First-principles data

amorphous In-Ga-Zn oxide (In:Ga:Zn = 1:1:4), O atom (bonded to 1 Ga and 3 Zn at 1.87 to 2.07 Å), defect-free, quenched sample 6
functional: HSE06 on r2SCAN geometries
remark: such values missed their lab check; a learned potential made the glass
quadrupole coupling C_Q of ¹⁷O: -2.81 MHz

amorphous oxide with a metal composition of In:Ga:Zn = 1:3:2, O atom (bonded to 1 In, 1 Ga and 1 Zn; 3.02 Å from the defect) at an O vacancy with one H 2.5 Å away (charge -1; as H on metal; the missing O was bonded to 2 In, 1 Ga and 1 Zn; the metals nearest to the vacant site are In at 1.8 Å, In at 1.9 Å, Ga at 2.3 Å, Zn at 2.5 Å and Zn at 3.7 Å)
functional: LAK on r2SCAN geometries
remark: such values missed their lab check; a learned potential made the glass; metals trap two of the electrons, and in HSE06 such forms are almost never as stable as charge +1
quadrupole coupling C_Q of ¹⁷O: 5.08 MHz